r2SCAN+rVV10 gives Na2SrSnTe4 in I-42m, #121 a net magnetization of 0.0 μB per atom.
r2SCAN+rVV10 predicts that Hf2PS2 in P6_3/mmc, #194 has a net magnetization of 0.0 μB per atom.